When trigonal Zn5MgS3Se3 [P3m1, trigonal] is calculated with PBE, the D_calc is 4.252 g/cm³, the mean distance to the closest neighbouring atom is 2.409 Å, the a-axis length is 3.975 Å, the c is 19.53 Å and the ⟨d⟩ from the Zn site to its 4 NNs is 2.436 Å.
We ran PBE on K3Cl2Br [P-6m2] and found that its D_calc is 2.191 g/cm³, its mean distance to the closest neighbouring atom is 3.220 Å, its a-axis length is 4.440 Å, its c is 11.90 Å and its ⟨d⟩ from the K site to its 6 NNs is 3.242 Å.
When rhombohedral Al4TeSe2S [R3m, rhombohedral] is calculated with PBE+D3(BJ), the D_calc is 3.525 g/cm³, the mean distance to the closest neighbouring atom is 2.472 Å, the a-axis length is 3.771 Å, the c is 48.84 Å and the ⟨d⟩ from the Al site to its 4 NNs is 2.497 Å.
When orthorhombic barium orthostannate [Pnma, orthorhombic] is calculated with PBEsol, the D_calc is 5.843 g/cm³, the mean distance to the closest neighbouring atom is 2.117 Å, the a-axis length is 7.723 Å, the lattice parameter b is 6.174 Å, the c is 10.90 Å and the ⟨d⟩ from the Sn site to its 4 NNs is 1.960 Å. As measured, Ba2SnO4 (I4/mmm) has a density of 6.4 g/cm³ (nanostructure, experimental, nanocrystalline powder, hydrostatic in toluene).